Computed values

## a shorted capacitor of polar (Pca21) HfO2 (001) between Si-ended MoSi2(001) electrodes, 8 cation planes thick, tetragonal MoSi2 strained to fit the film, abrupt single-domain model, polarization counted from cubic fluorite, polarized from bottom to top, with one O moved from the film's outermost layer into the electrode at the top interface, one per 52 Å², neutral cell
r2SCAN+rVV10 results
remark: not checked against measurements
distance from the emptied site to the nearest O (after relaxation): 1.89 Å
distance from the emptied site to the nearest Hf (after relaxation): 1.84 Å
distance from the moved O to the nearest Si (after relaxation): 1.80 Å
distance from the moved O to the nearest Mo (after relaxation): 2.10 Å